DFT results

According to r²SCAN, trigonal Rb₂KAlF₆ (P3̄m1, No. 164) has an electron band mass of 0.71 m_0.
At the r²SCAN level, cubic Mg₄Au₄GaHg₃ (P4̄3m, No. 215) shows a V/N of 22 Å³/atom.
According to HISS, hexagonal CrGa₂ (P6/mmm, No. 191) (remark: without LO-TO splitting) has a highest phonon wavenumber at q = 0 (without LO–TO splitting) of 229 1/cm.
At the rVV10 level, monoclinic MoZr₂Se₃Te₃ (Cm, No. 8) (remark: not the ground state) shows an average DOS within approximately ±0.2 eV of the Fermi level of 0.489 states/eV per atom, a spin polarisation in the vicinity of the Fermi level of 38.69 %, a Voigt–Reuss–Hill shear modulus of 17.02 GPa, a Young's modulus E in the Hill approximation of 42.32 GPa, a maximum site-projected spin moment of 1.593 Bohr magnetons and a Voigt-Reuss-Hill Poisson ratio ν_VRH of 0.243.
At the HSE06 level, monoclinic HfTiGe₂O₈ (Cm, No. 8) shows a calculated minimum vertical band gap of 4.628 eV.
At the r²SCAN level, Ni3AuIn4 (Im-3m) shows a V/N of 16 Å³/atom.
According to PBEsol, rhombohedral B₂PSb (R3m, No. 160) (+1% uniaxial strain along [0001]) has a strain energy of 1.367 meV/atom and a σ (uniaxial, tension positive) of 3.026 GPa.
According to PBEsol, rhombohedral Pb₃ZnSe₃Te (R3m, No. 160) (remark: doubtful: this method may have relaxed the cell to another structure than the given one) has a lowest optical phonon frequency at Γ (imaginary shown as negative) of 32.77 1/cm.
According to SG4, rhombohedral LaY₃O₆ (R3, No. 146) has a calculated minimum vertical band gap of 4.380 eV.
At the DD-RSH-CAM level, tetragonal MgCdO₂ (I4̄2d, No. 122) shows a calculated band gap E_g of 4.0 eV.
At the r2SCAN+rVV10 level, chalcopyrite ZnSiAs₂ shows a calculated minimum vertical band gap of 1.381 eV. When ZnSiAs2 (I-42d) is measured, the smallest direct gap is 2.13 eV (chalcopyrite, 300 K, A transition, pseudodirect material).
At the HSE06 level, rhombohedral In₂Al₃P₃Sb₂ (R3m, No. 160) shows a V/N of 26 Å³/atom.